Compound; Case; Functional; Remark; Binding energy of O relative to a free O atom (positive if bound), charge state +1 before and after binding [eV]; Binding energy of O relative to a free O atom (positive if bound), charge state 0 before and after binding [eV]; Binding energy of O relative to a free O atom (positive if bound), charge state -1 before and after binding [eV]; O BE w.r.t. isolated atom (Fermi level at Al₀.₂₅Ga₀.₇₅N VB maximum, positive = bound) [eV]; O removal energy referenced to the free atom at E_F = (E_c + E_v)/2 of Al₀.₂₅Ga₀.₇₅N (positive if bound) [eV]; E_b vs. free O atom (E_F = E_c of Al₀.₂₅Ga₀.₇₅N, > 0 if bound) [eV]
an N vacancy with added O near the interface of Si3N4 on the polar faces of Al0.25Ga0.75N; 3.9 Å into the Al0.25Ga0.75N from interface 1, the metal face, (0001), of Al0.25Ga0.75N against Si3N4; HSE; "one site in one model; not checked against measurements"; 7.80; 6.95; 6.45; 6.52; 7.80; 6.65